{"formula": "CuRh2SSe3", "sg": "Fd-3m, No. 227", "case": "random alloy", "xc": "DFT (r2SCAN)", "average volume per atom [Å^3/atom]": 18.8}
{"formula": "AlYbLiF6", "sg": "P-31c, No. 163", "xc": "DFT (r2SCAN)", "average volume per atom [Å^3/atom]": 11.9}